When the bond-breaking step that turns adsorbed CH3CNC(CH2)CH2 into adsorbed CH2C(CH2)NCCH2 plus hydrogen adatom on Co/Si-terminated CoSi2(110) is calculated with harmonic transition-state theory on rev-vdW-DF2 (remark: this method missed its lab check on barriers; the surface itself rearranges), the log10 of the forward rate constant in s⁻¹ (200 °C) is 7.2, the log10 of the forward rate constant in s⁻¹ (300 °C) is 8.2 and the log10 of the forward rate constant in s⁻¹ (400 °C) is 8.8.
We ran transition-state theory on PBE0-D3(BJ) on the gas-phase reaction In(NMe2)3 → InH(NMe2)2 + MeN=CH2 (remark: not checked against measurements) and found that its log10 of the high-pressure rate constant in s⁻¹ (300 °C) is -1.0 and its log10 of the high-pressure rate constant in s⁻¹ (400 °C) is 1.2.
When Ti-doped Σ5 (210)[001] symmetric tilt grain boundary of bcc W (replacing the least crowded tungsten atom, one solute atom for every 0.90 nm²) is calculated with DFT (r2SCAN) (remark: this method missed its lab check), the segregation energy from a substitutional site in bulk W (negative if bound) is -0.07 eV.
When an ordered monolayer of the phosphonic acid C11H25O4P (R-PO(OH)2 → RPO3H* + ½ H2, R = 11-hydroxyundecyl) on (111) face of bare nickel (1-molecule cell, 4.81 molecules/nm²) is calculated with rev-vdW-DF2 (remark: this kind of calculation missed its lab check; such changes were mostly too negative), the change in work function on coating is -0.70 eV.
When an As-vacancy defect near the interface of pseudomorphically strained In0.5Ga0.5P on GaAs(001) (2.1 Å inside the GaAs layer from interface no. 1, 4-fold Ga coordination) is calculated with hybrid DFT (HSE06) (remark: one site in one model; includes a wider rearrangement of the stack; this method missed its lab check), the effective correlation energy U (charge -1) is 0.59 eV.
We ran r²SCAN with HSE06 band edges on Ni in an interstitial position in cubic ceria (remark: a lower state may be missing; less sure for a partly filled d or f shell; r2SCAN misplaces the host's 4f levels; the host's gap may be too narrow) and found that its transition level above valence band (+3/+2) is 0.87 eV, its transition level below conduction band (+3/+2) is 2.76 eV, its transition level above valence band (+2/+1) is 2.14 eV and its transition level below conduction band (+2/+1) is 1.49 eV.
We ran TASK on an interfacial N dangling bond backed by two Al and one Ga, with F added, in SiO2 on the polar faces of Al0.25Ga0.75N (distance from interface 2 1.0 Å, within Al0.25Ga0.75N, (000-1) N-face in contact with SiO2) (remark: one site in one model; shallow levels aren't counted; a lower structure may be missing; the passivant doesn't stay bonded at the defect; the defect moves or rebonds away from this site) and found that its stable charge with the Fermi level at the VBM of Al0.25Ga0.75N is 0.00 e and its stable charge with the Fermi level at the CBM of Al0.25Ga0.75N is -2 e.
When the formation of CF3C(O)CC(CF3)O* and H* from an adsorbed hfac ligand on the Ir(100) facet (hfac: hexafluoroacetylacetonate) is calculated with optB88-vdW//rev-vdW-DF2 (remark: not checked against measurements), the reaction energy (each species adsorbed separately) is -0.08 eV.
When the band of the N-H stretch of weakly hydrogen-bonded NH bonded to two Si (one mode per cell) at the reacting site after the step N-H* + N-HfCl3* → (N)2HfCl2* + HCl (earlier: HfCl4 binds at N-H and loses Cl as HCl) on β-Si3N4(0001) covered with NH2 (6.0 nm⁻²) and NH (6.0 nm⁻²) (1.5 nm² per periodic cell) is calculated with r²SCAN+rVV10 (remark: not checked against measurements; the product may have lower forms), the infrared intensity (per cell, field normal to the surface) is 17 km/mol.
We ran r²SCAN+rVV10 on the reaction Si-O + HCl → Si-Cl + H-O of one molecule with one Si-O bond in borosilicate glass (BSG) with 4 B atoms per 15 Si atoms (Si30B8O72 cell) (attack at the Si of one SiO4 unit, 1.62 Å bond taken as typical, leaving O shared by 2 Si with a bridging angle of 130°) (remark: barely checked against measurements; the glass is a bond-switching model; probably about 0.2 eV too low, to judge by coupled cluster on molecules; the highest of 2 saddles) and found that its transition-state energy (relative to the free gas and the empty glass) is 1.50 eV and its activation barrier (from the molecule's lowest state beside the bond) is 0.90 eV.
When P on the Te site next to H in an interstitial position in sphalerite zinc telluride (charge 0, C3v symmetry, local vibrational mode: the 6th highest of 7 found about its light atoms, mostly of atoms other than the defect's H and P, 2-fold degenerate, in a phonon gap) is calculated with DFT (r2SCAN) (remark: the defect has a further local mode, which wasn't calculated), the share of the mode's kinetic energy (on a nearby Te, the 4th highest in share of 4 such) is 0.04.
We ran HSE06 ΔSCF on r²SCAN geometries on an In atom (with a share of the trapped electrons; neighbours O at 2.10, 2.16, 2.18 and 2.20 Å; nearest metal Zn at 3.10 Å; 1.94 Å from the defect) at an O vacancy (charge 0; the missing O was bonded to 3 In and 1 Zn; nearest metals Zn at 1.9 Å, In at 1.9 Å, In at 2.1 Å, In at 2.3 Å and Ga at 3.3 Å) in amorphous InGaZnO_x (In/Ga/Zn molar ratio 2/1/3) (remark: not checked against measurements; a learned potential made the glass) and found that its core-level In 3d binding-energy shift (relative to its element's mean in the defect-free film) is -0.38 eV.
We ran r²SCAN-D4/SMD//B3LYP-D4 on the aqueous cleavage of the Si-Si bond of SiF3-SiH2CH3 (a cluster model of carbon-doped silicon) by water (alternative associative route rather than the lowest found, in neat water with 3 additional explicit waters) (remark: this method missed its lab check; a structure keeps a stray imaginary mode) and found that its Gibbs energy barrier at 25 °C (largest rise from the reactants or any minimum reached first) is 108.3 kJ/mol.
We ran DFT (r2SCAN) on argon at the Σ7 (21-30)[0001] symmetric tilt grain boundary in hcp ruthenium (substitutional at the most compressed Ru site, one solute per 0.61 nm²) (remark: this method missed its lab check) and found that its segregation energy from a substitutional site in bulk Ru (negative if bound) is -1.96 eV.
When Co in an interstitial position in beta-silicon carbide (q = -1, n_def = 1 × 10²⁰ cm⁻³, no scattering by free carriers) is calculated with PBEsol (partly with r²SCAN force constants) + T-matrix and Boltzmann transport (remark: the same calculation in r2SCAN missed its lab check on dopants that give free carriers; the defect's scattering is probably a little low; may not be converged in the phonon mesh), the lattice thermal conductivity at 300 K (with only the defect's force-constant change, as if it had no mass) is 340 W/(m K).
When an In atom (with a share of the trapped electrons; neighbours O at 2.05, 2.13 and 2.18 Å; nearest metal Ga at 2.58 Å; 2.48 Å from the defect) at an O vacancy holding one H (charge -1; as H on metal; the missing O was bonded to 3 In; nearest metals In at 1.8 Å, In at 2.3 Å, In at 2.5 Å, Zn at 2.9 Å and Ga at 3.0 Å) in amorphous InGaZnO_x (In/Ga/Zn molar ratio 2/3/1) is calculated with LAK on r²SCAN geometries (remark: such values missed their lab check, which had only other elements; a learned potential made the glass; metals trap two of the electrons, and in HSE06 such forms are almost never as stable as charge +1), the quadrupole coupling C_Q of ¹¹⁵In is -367 MHz and the field-gradient asymmetry η is 0.46.
We ran DFT (PBEsol) on Fe/Ti(0001) (single adatom, B step, triangular microfacet) (remark: the same calculation in r2SCAN+rVV10 missed its lab check on barriers; the adatom is metastable, as it's lower once it enters or rearranges the surface; functionals disagree on its spin) and found that its hopping barrier on the upper terrace is 0.250 eV, its barrier for descending the step by a hop, from its upper edge is 1.271 eV, its Ehrlich-Schwoebel barrier by a hop (descent saddle less terrace saddle) is 1.007 eV, its barrier for descending the step by exchange, from its upper edge is 0.219 eV and its Ehrlich-Schwoebel barrier by exchange (descent saddle less terrace saddle) is -0.045 eV.
We ran HSE06 at r²SCAN's lattice on N on the O site next to Cu in an interstitial position in corundum (alumina) (charge 0, C1 symmetry, local vibrational mode: the only one) (remark: its lab check passed, but had no case like this; may lie within the host's longitudinal optical band) and found that its harmonic wavenumber is 895 cm-1.
We ran RPBE//rev-vdW-DF2 on loss of one H atom from adsorbed AlH2I to the surface, forming AlHI* and H*, on Al-terminated NiAl(100) and found that its activation barrier from the adsorbed reactant is 0.33 eV and its energy of the transition state relative to the gas-phase reactant is -1.77 eV.
We ran r²SCAN+rVV10//rev-vdW-DF2 on the reaction ScI3* + SiH3* → ScI2* + SiH3I* on Sc/Si-terminated ScSi(010) (axes c < a < b) (remark: this method puts whole depositions too far uphill; a pose with a barely broken bond is lower) and found that its reaction energy (each species adsorbed separately) is 1.59 eV.
We ran HSE06 on r²SCAN+rVV10 geometries on 2H-WSe2 (P63/mmc) with O on 6.25% of the Se sites (2.0×10²¹ cm⁻³) (bulk layered crystal, periodic array of neutral dopants, at the undoped r2SCAN+rVV10 lattice, no spin-orbit coupling) (remark: not checked against measurements) and found that its shift on doping of the lowest level into which the conduction band edge splits is -0.090 eV, its spectral weight of the lowest level into which the conduction band edge splits is 8 %, its shift on doping of the second-lowest level into which the conduction band edge splits is 0.082 eV, its spectral weight of the second-lowest level into which the conduction band edge splits is 50 %, its shift on doping of the third-lowest level into which the conduction band edge splits is 0.176 eV and its spectral weight of the third-lowest level into which the conduction band edge splits is 16 %.
When a free-standing Hf0.5Zr0.5O2 slab (parent phase: polar orthorhombic Pca21, orientation: (111), cation layers: 6) (polar axis c, Hf and Zr in alternate planes, 1×2 cell, with 2 × (OH⁻ added on the positive face and H⁺ added on the negative face), doped with 1 Si for Hf per 91 Å² cell, dopants in the outermost cation layer at the polarization's positive face) is calculated with one-shot HSE06 on r²SCAN+rVV10 orbitals and geometries (remark: the same calculation in r2SCAN+rVV10 missed its lab check; includes a lasting rearrangement of the host), the segregation energy from the film's middle (negative if favorable) is -1.685 eV per Si.
We ran HSE06 ΔSCF on r²SCAN+rVV10 geometries on a surface O atom (bonded to 2 Zn, and to Al of the adsorbate; 1.5 Å below the adsorbate-free surface's top heavy atom) beside reacted AlMe2Cl (split into C2H6Al (on F, O and Zn) and Cl (on Zn)) on fluorinated wurtzite ZnO(10-10) slab, 11.9 F per nm² (areal coverage of 0.75 per square nanometer) (remark: its lab check passed, but had no case like this; the surface is metastable, as it has a lower form; other products may be lower) and found that its core-level O 1s binding energy (from the vacuum level of the adsorbate-free surface, calibrated to one measured line) is 537.37 eV and its core-level O 1s binding-energy shift (relative to the substrate's own line) is 0.13 eV.
We ran r²SCAN+rVV10 on vacancy-compensated Y-doped Hf0.25Zr0.75O2 (monoclinic, P21/c) with 6.25% Y on cation sites and 1.56% vacancies on O sites (fully relaxed, single Zr23Hf7Y2O63 SQS) and found that its effective coordination number of Y is 6.8, its mean bond length of Y is 2.268 Å, its effective coordination number of Zr is 6.6, its mean bond length of Zr is 2.138 Å, its effective coordination number of Hf is 6.6 and its mean bond length of Hf is 2.124 Å.
We ran DFT (r2SCAN) on a single interstitial Rh atom in a-TiSi2O6 (q = -1, ensemble mean over amorphous models, lowest-energy site in each) (remark: this method missed its lab check; a learned potential made the glass) and found that its distance from Rh to its nearest atom is 2.00 Å.
We ran optB88-vdW//rev-vdW-DF2 on NH3* → NH2* + H* on acac-precovered Rh(211) (1.7 acac/nm²) (1.78 nm² cell, acac: acetylacetonate) (remark: the same calculation in rev-vdW-DF2 missed its lab check on clean surfaces' barriers; the clean surface's cell may differ in width) and found that its energy of the transition state less that on the clean surface, both relative to the gas is 0.07 eV.
We ran ωB97X-D3(BJ) on the formation of Si(N(CH3)2)(OCH3)3 and SiH3OCH3 from Si(OCH3)4 and SiH3N(CH3)2 by gas-phase ligand exchange and found that its transition-state entropy at 298 K and 1 bar (relative to the separated reactants, singlet path, step 2 of 2) is -235.8 J/(mol K) and its zero-point contribution to the transition-state enthalpy (relative to the separated reactants, singlet path, step 2 of 2) is 13.5 kJ/mol.
We ran rev-vdW-DF2 on r²SCAN+rVV10 geometries on the reaction Nb-O + HF → Nb-F + H-O of one molecule with one Nb-O bond in a-Nb2O5 (averaged over 3 representative bonds) (remark: barely checked against measurements; a learned potential made the glass; probably about 0.2 eV too low, to judge by coupled cluster on molecules; the search is unsure in glasses with a metal; many such bonds gave no path; at some sites the attacked bond doesn't fully break; at some sites a higher saddle may lie on the way) and found that its transition-state energy (relative to the free gas and the empty glass) is 0.30 eV.
We ran rev-vdW-DF2 on Ge at one Si site 5.1 Å deep in the Si-terminated C49-TiSi2(021) slab (setting with a < c < b) (remark: this method missed its lab check on pure metals; the real surface would probably be partly covered by its own adatoms) and found that its substitution energy (Ge taken from solid Ge, Si returned to solid Si) is 0.30 eV.
We ran HSE06 ΔSCF on r²SCAN geometries on W on the Hf site next to the O vacancy in ordered Hf0.5Zr0.5O2 (space group Pc, #7) (polar orthorhombic phase, Hf and Zr in alternate (001) planes, charge -2, on the O site with 2 Zr at 2.04 to 2.16 Å and 1 Hf at 2.13 Å, atom: W with 5 O at 2.04 to 2.36 Å and 1 Zr at 2.70 Å, part of the defect) (remark: such values missed their lab check, which had only other elements) and found that its core-level W 4f binding-energy shift (relative to W on Hf's site at charge +2) is -6.01 eV.
When a Si vacancy near the SiO2/Si(111) interface (4.7 Å into the Si from interface 2, at a site bonded to 4 Si) is calculated with HISS (remark: one site in one model; a nearby site is lower; a lower state of another sort isn't counted; includes a wider rearrangement of the stack; its rebonding leaves an atom further out short of a bond; not converged with the cell's size; the same calculation in HSE06 missed its lab check), the effective correlation energy U (charge +1) is 0.39 eV.
When C on the Mg site in ordered Mg0.75Cd0.25Te (space group P-43m, #215) (ordered alloy, under the most favorable growth conditions for the defect, Δμ_C = 0 eV and Δμ_Mg = -1.96 eV relative to the elemental phases) is calculated with r²SCAN+rVV10 with HSE06 band edges (remark: an unsure finite-size correction; not checked against measurements), the formation energy with Fermi level at valence band top (charge -3) is 12.44 eV and the formation energy with Fermi level at valence band top (charge -4) is 15.83 eV.